Computed values

LiBa3Ru2O9 [Cmcm], (001) surface, ending in BaO3 over Ru, from the bulk band edges
functional: DFT (r2SCAN)
ionization potential (IP): 4.53 eV